formula; space group; case; method; remark; ionization potential (IP) [eV]
β-Ga2Se3; Cc; (010) surface, 5.8 Å film; DFT (PBE); -; 5.49
tetragonal GeS₂; P4₂/nmc; ultrathin sheet, 1 layer thick; r2SCAN+D3(BJ); -; 5.91
tetragonal Bi₂O₂Te (101); I4/mmm; 3.8-Å-thick slab; DFT (PBE); -; 4.63
orthorhombic tungsten molybdenum sulfide (WMoS₄); Pmmn; ultrathin sheet, 1 layer thick; DFT-LDA; -; 6.05
Sb₂SSeTe; -; neutral vacant Te site (6-fold site) in a sheet, 20-atom supercell; PBE0@PBE; doubtful; 5.52
monoclinic W₂S₃Se; Cm; ultrathin sheet, 5 ML; r2SCAN+rVV10; doubtful: the smearing may have much effect on the result; 5.70
trigonal In₃AsSb₂ (112̄0); P3m1; 4.5-Å-thick slab; DFT (PBEsol); -; 4.91
orthorhombic lithium carbide (LiC); Immm; (100) slab, 10.9-Å-thick slab; optB88-vdW; -; 6.10
scandium aluminum nitride (ScAlN₂); -; (112̄0)-oriented film, film thickness ~8 Å, {110}-oriented with respect to the parent cubic axes; DFT (PBEsol); -; 3.70
tetragonal GeSiO₄ (001); P4̄2₁m; 5.6-Å-thick slab; PBE+D3; -; 7.94
Sb2OTe2; C2/m; sheet, 2 layers; HSE06 hybrid DFT; -; 4.85
orthorhombic In₂GaAs₂Sb (010); Imm2; 12.9-Å-thick slab; HSE06+D3(BJ); -; 4.92